First-principles data

r²SCAN on HSE06 geometries predicts that B_Si in 3C-SiC (3C polytype, charge 0, spin 1/2, about C3v symmetry, nucleus: Si with 4 C at 1.89 Å, 3.47 Å from the atom with the most spin, mean of 3 alike) has a net spin on the atom (in its Voronoi cell) of -0.001 electrons.
HSE06//r²SCAN+rVV10 gives the removal of one surface atom as GeF2(g) on initially bare Ge(100), with buckled dimers (p(2×2)), after adsorbing 7.8 F per nm² (1.28 nm² cell) (remark: not checked against measurements; a rebuilt layer, which a real surface needn't reach; an upper bound) a removal energy (at the easiest site found, with any ligands taken from the surface) of 1.74 eV.
ωB97X-D3(BJ) gives the abstraction reaction SiHCl3 + CF3 → SiCl3 + CHF3 in the gas phase a reaction entropy at 298 K and 1 bar of 0.7 J/(mol K) and a zero-point contribution to the reaction enthalpy of 10.4 kJ/mol.
ωB97M-V/SMD//B3LYP-D4 with 12 explicit outer waters and a learned potential's vibrations predicts that the aqueous conversion of [CoF5(H2O)]²⁻ (octahedral, singlet) to [CoF5]²⁻ (trigonal bipyramidal, quintet) (balanced by liquid water) (remark: not checked against measurements; unsure by about 10 kJ/mol; a species may have a lower form) has a standard Gibbs energy change at 25 °C of 10.0 kJ/mol.
HSE06 on r²SCAN geometries gives an In atom (neighbours O at 2.04, 2.17, 2.28, 2.45 and 2.47 Å; nearest metal Zn at 2.80 Å; 2.12 Å from the defect) with the most spin in its sphere at an O vacancy holding one H (charge 0; as H on metal; the missing O was bonded to 1 In and 2 Zn; nearest metals Zn at 1.3 Å, Zn at 2.1 Å, In at 2.1 Å, Ga at 3.1 Å and Zn at 3.7 Å) in reduced-density amorphous InGaZnO4 (ρ = 5.53 g cm⁻³) (remark: not checked against measurements; a learned potential made the glass; it may ionize in a larger cell; this method's Ga and In couplings were 30 to 70% too small in two measured radicals; the isotropic part lacks core polarization; this form is never the stable one in HSE06) an isotropic ¹¹⁵In hyperfine coupling of 4472 MHz, a principal ¹¹⁵In hyperfine value (smallest in size) of 4400 MHz, a principal ¹¹⁵In hyperfine value (middle in size) of 4408 MHz and a principal ¹¹⁵In hyperfine value (largest in size) of 4609 MHz.
PBE0-D3(BJ)//ωB97X-D3(BJ) gives the ionizing electron–Fe(CO)(NO)2 collision in the gas phase that yields the Fe(CO)(NO) cation, a neutral NO fragment and 2 free electrons (remark: not checked against measurements; a ground state's spin is unsure) a thermochemical threshold energy at 0 K of 9.35 eV.
B2GP-PLYP-D3(BJ)//ωB97X-D3(BJ) predicts that the gas-phase dissociation TiCl3(NHtBu) → TiCl2(NHtBu) + Cl (remark: not checked against measurements) has a bond dissociation energy at 0 K of 4.29 eV.
r²SCAN+rVV10//rev-vdW-DF2 gives (CH3)3CN on Mo(110) (simulation cell of 1.75 nm² in the surface plane) (remark: not checked against measurements; the surface itself rearranges; a forced packing, past saturation) a mean formation energy per adsorbate (4.6 per nm², against CH4(g), NH3(g) and H2(g)) of 2.12 eV and a mean formation energy per adsorbate (5.1 per nm², against CH4(g), NH3(g) and H2(g)) of 2.73 eV.
rev-vdW-DF2 predicts that SiF/CoSi2(110), Co/Si-terminated surface (simulation cell of 1.21 nm² in the surface plane) has a work function (0.8 per nm²) of 5.21 eV, a mean Bader charge per adsorbate (0.8 per nm²) of 0.07 e, a work function (2.5 per nm²) of 5.59 eV, a mean Bader charge per adsorbate (2.5 per nm²) of 0.09 e, a work function (4.9 per nm²) of 6.02 eV and a mean Bader charge per adsorbate (4.9 per nm²) of 0.09 e.
dielectric-dependent range-separated hybrid r²SCAN gives intralayer Se interstitial in free-standing monolayer 2H-MoSe2 (remark: the same atoms are lower as another defect; such values missed their lab check) a transition level above valence band (0/-1) of 2.04 eV, a transition level below conduction band (0/-1) of 0.40 eV and a transition level relative to the vacuum level (0/-1) of -3.95 eV.
r²SCAN+rVV10 predicts that the tetragonal P42/nmc phase of Hf0.5Zr0.5O2 with 1.56% of the O sublattice left vacant without charge compensation (epitaxially strained to the (001) plane of the polar phase at 0% biaxial strain, in its own lowest-energy orientation, single Hf16Zr16O63 SQS) (remark: not checked against measurements) has a shortest edge of the pseudocubic cell of 5.040 Å, a middle edge of the pseudocubic cell of 5.058 Å and a longest edge of the pseudocubic cell of 5.249 Å.
PBE0-D3(BJ)//ωB97X-D3(BJ) gives the gas-phase dissociative electron attachment e⁻ + HfF4(SMe2) → HfF3(SMe2)⁻ (as loosely held pieces) + F (remark: not checked against measurements) a thermochemical threshold energy at 0 K of 6.13 eV.
r²SCAN+rVV10 gives EtOH adsorbed on Si(100)-(2×1), with one NH2 and one H on each dimer, and every NH2 on the same side of the row (coverage 0.85 per nm², intact) a net Bader charge on the adsorbate of -0.05 e and a vacuum level shift on adsorption of -0.05 eV.
r2SCAN predicts that an In atom (neighbours O at 2.08, 2.12, 2.14, 2.21 and 2.28 Å; nearest metal Zn at 3.05 Å; 3.85 Å from the defect) at interstitial H (charge +1; as a hydroxyl; nearest metals Ga at 2.3 Å, Zn at 2.4 Å, Ga at 2.5 Å, Ga at 2.9 Å and In at 3.3 Å) in a-InGaZnO (In:Ga:Zn = 2:1:2) (remark: not checked against measurements; a learned potential made the glass; includes a lasting rearrangement of the glass; without the cell's charged background, about 0.2 eV higher per unit of positive charge; with the core hole its sign may differ) has an initial-state In 1s binding-energy shift (relative to its element's mean in the defect-free film) of 0.26 eV and an initial-state In 1s binding-energy shift (relative to the same atom without the defect) of -0.07 eV.
r²SCAN with HSE06 band edges gives vanadium (V, which isn't a vacancy) on Mg's site in MgO (space group Fm-3m) (in the growth that favours it most, with chemical potentials relative to the elements of -0.08 eV for V and -1.49 eV for Mg) (remark: an unsure finite-size correction; not checked against measurements) a formation energy with Fermi level at valence band top (charge +3) of -6.70 eV.
PBEsol ΔSCF on r²SCAN+rVV10 geometries gives a C atom (bonded to 3 H and C; one of 4 alike) of gaseous tetrakis(ethylmethylamido)tin (Sn(NEtMe)4) (free molecule) a core-level C 1s binding energy (from the vacuum level, calibrated to one measured line) of 290.07 eV and a core-level C 1s binding-energy shift (relative to C bonded to 4 H in gaseous CH4) of -0.77 eV.